Calculated properties

When Y3ScAl4 (Im-3m) is calculated with DFT (r2SCAN), the formation energy from the elements is -0.44 eV atom⁻¹.

We ran DFT-PBEsol on a (10$\bar{1}$0)-cut slab of Mn$_3$Ga (about 9 Å thick, with Zn for the outermost Ga) (remark: doubtful) and found that its net magnetization is 0.41 μB per atom.

When Cu on the Ga site in CoGaSn (F$\bar{4}$3m) (1 in 8) is calculated with HISS, the density of states N(E) averaged over approximately E$_F$ ± 0.4 eV is 0.427 states/eV per atom.

We ran hybrid DFT (HSE06) on CoCu$_5$Al (I4mm) and found that its density of states N(E) averaged over approximately E$_F$ ± 0.2 eV is 0.247 states/eV per atom, its spin polarization near E$_F$ is -9.37 % and its highest spin moment of any atom is 2.218 μB.